Simulation summary

We ran vdW-DF-C09 on Ca2IrPt3Si4 (C222) and found that its DOS within ~0.4 eV of E_F is 0.364 states/eV per atom.
When Sn₄Zn₃CuBa₂ (C222) is calculated with r²SCAN+SOC, the DOS within ~0.4 eV of E_F is 0.311 states/eV per atom.
When a neutral zirconium antisite on the antimony site (5-fold site) in PdZr₂Sb₃ (P4̄m2) (24-atom simulation cell) is calculated with r²SCAN-L, the DOS within ~0.4 eV of E_F is 0.613 states/eV per atom.
We ran rMS-RPBEl on In₄Pd₅Pt₄ (P1̄) and found that its DOS within ~0.4 eV of E_F is 0.444 states/eV per atom.
We ran r²SCAN on CoSc₂Mg (P4/mmm) (remark: doubtful: the average over energy may be far from the value at the Fermi level itself, and can even change the other way) and found that its DOS within ~0.4 eV of E_F is 0.450 states/eV per atom and its spin polarization ratio near the Fermi energy is 34.89 %.
When Zn₂Pt₂La (I4/mmm) is calculated with HSE06, the DOS within ~0.4 eV of E_F is 0.367 states/eV per atom.
We ran GGA-PBEsol on a neutral cobalt vacancy (16-fold site) in Co₅Nb (F4̄3m) (24-atom simulation cell) and found that its DOS within ~0.4 eV of E_F is 1.395 states/eV per atom, its spin polarization ratio near the Fermi energy is -54.91 %, its net spin magnetization integrated over the cell is 19.3 μB and its highest spin moment of any atom is 1.565 μB.
We ran HSE06+D3(BJ) on rhodium incorporated on the niobium sublattice (site 2 of 3) in 4H-NbSe₂ (1-in-12 replacement) and found that its DOS within ~0.4 eV of E_F is 0.471 states/eV per atom.
When Mo₂V (I4/mmm) is calculated with HSE06, the DOS within ~0.4 eV of E_F is 0.433 states/eV per atom.
When scandium incorporated on the tantalum sublattice (site 1 of 3) in MoTa₆C₇ (C2/m) (1-in-18 replacement) is calculated with GGA-PBEsol, the DOS within ~0.4 eV of E_F is 0.331 states/eV per atom.
We ran HSE12 on a neutral arsenic vacancy (site 1 of 8) in Al₃InB₄As₈ (Cm) (48-atom simulation cell) and found that its DOS within ~0.4 eV of E_F is 0.047 states/eV per atom.
When silver incorporated on the titanium sublattice in γ-AlTi (1-in-16 replacement) is calculated with GGA-PBEsol, the DOS within ~0.4 eV of E_F is 0.869 states/eV per atom.